DFT results

Formula  Space group  Case  Functional  Result
magnesia (MgO)  -  magnesium–oxygen divacancy (Vac_{Mg}–Vac_{O}), charge -1, spin 1/2, about C4v symmetry, nucleus: Mg with 5 O at 2.04 to 2.09 Å, with the most spin  HSE06  e²qQ/h for ²⁵Mg 4.44 MHz; EFG asymmetry (V_xx − V_yy)/V_zz 0.00; net spin within the atom's Voronoi cell 0.177 electrons; N_s↑ − N_s↓ in the atom's PAW sphere 0.009 electrons; PAW-sphere p spin population of the atom 0.011 electrons; d-projected spin magnetization within the atom's PAW sphere 0.004 electrons
low quartz (silicon dioxide)  -  C–Mg complex (C_{O}–Mg_{Si}), charge -1, spin 1/2, about C1 symmetry, nucleus: Mg with 3 O at 1.85 to 2.41 Å and 1 C at 2.06 Å, part of the defect, 2.06 Å from the atom with the most spin  DD-PBE0 on HSE06 geometries  e²qQ/h for ²⁵Mg 25.1 MHz; net spin within the atom's Voronoi cell 0.003 electrons
bixbyite indium(III) oxide  No. 206  Mg–vacancy complex (Mg_{In}–Vac_{In}), charge -1, spin 1/2, on the In site with 6 O at a mean 2.18 Å and the In site with 6 O at a mean 2.19 Å, about C1 symmetry, nucleus: Mg with 5 O at 2.05 to 2.15 Å, part of the defect, 2.52 Å from the atom with the most spin  DD-PBE0 on HSE06 geometries  e²qQ/h for ²⁵Mg 7.97 MHz; net spin within the atom's Voronoi cell 0.000 electrons
beta-silicon nitride  -  Mg-for-Si substitution, charge -1, spin 1/2, about Cs symmetry, nucleus: Mg with 4 N at 1.93 to 2.01 Å, part of the defect, 2.01 Å from the atom with the most spin  r2SCAN on HSE06 geometries  e²qQ/h for ²⁵Mg 8.30 MHz; net spin within the atom's Voronoi cell -0.002 electrons